Simulation summary

According to r2SCAN+rVV10, In2Ga3AlAs6 (P21) has a net spin moment of 0.00 Bohr magnetons per atom. According to r2SCAN+U, FeO3Sb (R-3) has a ΔEf of -1.57 eV/atom. According to DFT-r2SCAN, Ni5PtZn2 (P-4m2) has a ΔEf of -0.18 eV/atom. According to DFT-HSE06, indium phosphate (InPO4) (Pnma) has a calculated minimum direct band gap of 5.05 eV, a theoretical density of 4.64 g cm⁻³ and a ΔE vs. competing phases of -47 meV/atom. Experiment gives InPO4 (orthorhombic, Cmcm) a density of 4.828 g/cm³. At the DFT-r2SCAN level, CeOs2 (Fd-3m) shows a net spin moment of 0.00 Bohr magnetons per atom. At the DFT-r2SCAN level, Ni7CuGeSi3 (Pm) shows a ΔEf of -0.40 eV/atom. According to DFT-HSE06, calcium metagermanate (CaGeO3) (C2/c) has a calculated energy band gap of 4.95 eV. At the DFT-r2SCAN level, the (130) surface of Mn3B (Cmcm) shows an E_surf of 2.19 J m-2. At the DFT-HSE06 level, Cs8Zr4Ti12O35Te (P1) shows a calculated minimum direct band gap of 3.25 eV. At the r2SCAN+rVV10 level, V7Te10 (P-1) shows a net spin moment of 0.89 Bohr magnetons per atom. At the r2SCAN+U level, Mg10Ni5Sc4O21 (C2/m) shows a bulk elastic modulus of 165 GPa. At the DFT-r2SCAN level, CuGa4V2 (P4/mbm) shows an average volume per atom of 15.2 Å³ per atom. At the the study of adsorption in HSE06 (starting from r2SCAN+rVV10's structures) level, the (100) surface of PdAlGeIrTe2 (P21/c) (slab: large) shows an adsorption energy E_ads of CO calculated with the HSE06 hybrid functional of -0.40 eV. According to DFT-HSE06, beta-PbO (Pbcm) has a calculated energy band gap of 3.05 eV. When it is measured, the band gap is 2.8 eV (massicot (β), approximate value). According to DFT-r2SCAN, Co4MgSi2 (P4_2/mnm) has a ΔEf of -0.20 eV/atom. At the DFT-HSE06 level, La5LuYSc3Al5SiO23N (C2) shows a net spin moment of 0.00 Bohr magnetons per atom.